Computed values

Sr$_4$H$_7$ (strontium hydride) (space group P$\bar{4}$3m, #215) / the RPA on the volume (on r2SCAN's orbitals) / V$_{RPA}$: 18.04 Å3/atom
Sc$_3$RhC$_4$ (scandium rhodium carbide) (space group C2/m, #12) / r²SCAN / crystal density: 5.12 g/cm3 / E$_{compound}$ − E$_{competing}$ phases: -27 meV/atom / atomization energy per atom: 6.61 eV per atom / DOS at the Fermi level: 0.19 per eV per atom
LiCu$_3$Si (lithium copper silicide) (space group Cmcm, #63) / r²SCAN / bulk modulus: 125 GPa
La$_2$CuFeO$_6$ (lanthanum copper iron oxide) (space group R$\bar{3}$, #148) / HSEsol / computed VBM–CBM gap: 1.43 eV